We ran HSE06 on Ag on C's site in C (Fd-3m) (net spin 2 μB at charge +1 and 3 μB at charge 0) (remark: the spin is unsure; such energies were too low in their lab check) and found that its E$_{em}$^vert (e⁻ capture, initial q = +1) is 3.70 eV, its vertical photoionisation energy for electron release from charge state 0 is 4.01 eV, its classical (Franck-Condon) emission energy for radiative hole capture at charge 0 is 1.28 eV and its optical ionization energy (vertical) for hole detrapping from charge +1 is 1.59 eV.

We ran DD-r2SCAN on a vacant arsenic site ($\mathrm{Va_{As}}$) in cubic boron arsenide (total magnetic moment 1 μB for q = 0 and 0 μB for q = -1) (remark: the same atoms are lower as another defect; the spin is unsure; may be a broken-symmetry spin state; such values missed their lab check) and found that its E$_{em}$^vert (e⁻ capture, initial q = 0) is 0.87 eV, its vertical photoionisation energy for electron release from charge state -1 is 0.99 eV, its classical (Franck-Condon) emission energy for radiative hole capture at charge -1 is 0.89 eV and its optical ionization energy (vertical) for hole detrapping from charge 0 is 1.01 eV.